clean W(100), one impact of a neutral 25 eV He atom, θ = 0° from the surface normal, impact parameter b = 0.70 Å (W, top layer) and 1.64 Å (W, depth 1.5 Å), T_slab = 0 K, depth = 0 at the topmost host atom, negative above by r2SCAN molecular dynamics (remark: one trajectory, not a mean) → kinetic energy of the slab (at 77.2 fs) 0.45 eV
graphite (0001), one impact of a neutral 42 eV Ar atom, perpendicular impact on a slab at 0 K, lateral offsets of 0.70 and 0.72 Å from two uppermost C atoms, depth positive below the highest host atom and negative above by r2SCAN molecular dynamics (remark: one trajectory, not a mean) → kinetic energy of the slab (at 171.7 fs) 15.67 eV, kinetic energy of the slab (at 254.2 fs) 13.14 eV
bare Cu(111), one impact of a neutral 35 eV Ar atom, incident along the normal, on a line that passes 0.71 Å from Cu at the top and 1.90 Å from Cu at the top, slab at 0 K, depths below the host's highest atom, negative above it by r2SCAN molecular dynamics (remark: one trajectory, not a mean) → kinetic energy of the slab (at 160.3 fs) 8.37 eV
bare monoclinic HfO2(-111), one impact of a neutral 25 eV Ar atom, incident along the normal, aimed at a point 0.1 Å from the highest atom, which is O, on a line that passes 0.10 Å from O at the top and 1.82 Å from Hf 0.9 Å below the top, slab at 0 K, depths below the host's highest atom, negative above it by r2SCAN molecular dynamics (remark: one trajectory, not a mean) → kinetic energy of the slab (at 77.5 fs) 9.43 eV, kinetic energy of the slab (at 117.6 fs) 8.91 eV, kinetic energy of the slab (at 158.2 fs) 9.23 eV, kinetic energy of the slab (at 197.2 fs) 8.06 eV, kinetic energy of the slab (at 236.2 fs) 10.67 eV, kinetic energy of the slab (at 278.2 fs) 7.43 eV
clean Pt(111), one impact of a neutral 14.3 eV Xe atom, incidence angle 45° from the surface normal, impact parameters 0.44 and 1.89 Å to two top-layer Pt atoms, slab at 0 K, depth measured from the topmost host atom, positive inward by r2SCAN molecular dynamics (remark: one trajectory, not a mean) → kinetic energy of the slab (at 276.3 fs) 1.87 eV
Si(100)-2×1 fully covered by Br-Si-Si-Br dimers, one impact of a neutral 50 eV Ar atom, incident at 75° from the normal, on a line that passes 1.68 Å from Br 2.1 Å above the top and 0.29 Å from Br 2.1 Å above the top, slab at 0 K, depths below the host's highest atom, negative above it by r2SCAN molecular dynamics (remark: one trajectory, not a mean) → kinetic energy of the slab (at 124.9 fs) 1.45 eV, kinetic energy of the slab (at 167.4 fs) 1.02 eV
bare Si0.5Ge0.5(100), with buckled dimers (p(2×2)), one impact of a neutral 25 eV Ar atom, incident along the normal, aimed at a point 0.1 Å from the middle of the widest gap between the top atoms, on a line that passes 0.51 Å from Ge 2.9 Å below the top and 1.52 Å from Ge 4.3 Å below the top, slab at 0 K, depths below the host's highest atom, negative above it by r2SCAN molecular dynamics (remark: one trajectory, not a mean) → kinetic energy of the slab (at 1.2 fs) 0.00 eV, kinetic energy of the slab (at 7.1 fs) 0.00 eV, kinetic energy of the slab (at 13 fs) 0.00 eV, kinetic energy of the slab (at 19 fs) 0.01 eV, kinetic energy of the slab (at 25.2 fs) 0.07 eV, kinetic energy of the slab (at 32.2 fs) 0.66 eV
amorphous SiO2 with 1.4 free OH per nm², one impact of a neutral 50 eV Ar atom, incident at 30° from the normal, on a line that passes 1.84 Å from O 1.0 Å below the top and 1.53 Å from O 2.8 Å below the top, slab at 0 K, depths below the host's highest atom, negative above it by r2SCAN molecular dynamics (remark: one trajectory, not a mean; a learned potential made the glass) → kinetic energy of the slab (at 26.4 fs) 0.95 eV, kinetic energy of the slab (at 30.8 fs) 1.22 eV, kinetic energy of the slab (at 48.3 fs) 1.74 eV, kinetic energy of the slab (at 69.2 fs) 9.60 eV, kinetic energy of the slab (at 80.6 fs) 10.77 eV, kinetic energy of the slab (at 93.1 fs) 10.42 eV